Simulation summary

an O vacancy with added N near the interface of amorphous Al2O3 on amorphous InGaZnO4, 1.5 Å into the amorphous InGaZnO4 from interface 1 by r2SCAN meta-GGA (remark: one site in one model; a nearby site is lower; a lower state of another sort isn't counted; a lower structure may be missing; the passivant doesn't stay bonded at the defect; the defect moves or rebonds away from this site; its depth differs with its charge; not checked against measurements) => energy required to remove the N atom to a free atom, with the Fermi level at the VBM of amorphous InGaZnO₄ 4.11 eV
V_O with added N near the a-SiO₂/a-InGaZnO₄ interface (model 2), 0.5 Å from interface 2 on the amorphous InGaZnO₄ side by r2SCAN meta-GGA (remark: one site in one model; the defect moves or rebonds away from this site; a lower structure may be missing; not checked against measurements) => energy released on binding a free N atom, with the Fermi level at mid-gap of amorphous InGaZnO₄ 2.05 eV, E_b(N) at E_F = E_C of a-InGaZnO₄ (vs. free N atom, E_b > 0 means bound) 4.31 eV
oxygen-vacancy–nitrogen complex near the interface of an amorphous Al₂O₃ film on amorphous InGa₃Zn₂O₈, 1.2 Å from interface 1 on the amorphous Al₂O₃ side by HISS (remark: one site in one model; not checked against measurements) => N binding energy at fixed charge state q = 0 (free-atom reference, positive = bound) 5.23 eV, E_b(N) at E_F = E_C of a-InGa₃Zn₂O₈ (vs. free N atom, E_b > 0 means bound) 6.33 eV
oxygen-vacancy–nitrogen complex near the interface of an amorphous HfO₂ film on amorphous InGa₃Zn₂O₈, 0.1 Å from interface 2 on the amorphous HfO₂ side by r2SCAN meta-GGA (remark: one site in one model; not checked against measurements) => N binding energy at fixed charge state q = 0 (free-atom reference, positive = bound) 3.99 eV